DFT results

SrInSn (P63/mmc) | vdW-DF-C09 | G_VRH 21.72 GPa | Young's modulus (Voigt–Reuss–Hill average) 54.56 GPa | second-order elastic constant C11 72.59 GPa | second-order elastic constant C12 36.33 GPa | second-order elastic constant C13 23.50 GPa | second-order elastic constant C33 42.33 GPa
Pb3ZrTi2O9 (P4mm) | DFT-LDA (remark: doubtful: it includes the strain energy of another functional's geometry) | E_form -2.7 eV atom⁻¹
Sc2PCl2Br (P2/m) | HSE | calculated band-gap energy 2.1 eV
Ca2H3NO6 (P-62m) | PBEsol+D3(BJ)-ATM | ⟨ε∞⟩ 3.022 | orientationally averaged refractive index in the long-wavelength limit 1.738 | double refraction (ne − no) -0.105
CaFCl (P4/nmm), +1.5% biaxial strain in the (001) plane | GGA-PBE | electron band mass 0.70 m_e
KLaSn2O6 (P4/mmm), initial space group Cm | PBE0@PBE | calculated lowest direct band-gap energy E_dir 4.498 eV
ordered Mg0.25Zn0.75O (Pm), under biaxial strain of +0.75% in the (010) plane | PBEsol+D3 | hole effective mass (harmonic mean over directions) 0.630 m_e
ordered In0.25Ga0.75N (P-6m2) | GGA-PBE (remark: doubtful) | hole effective mass (harmonic mean over directions) 0.642 m_e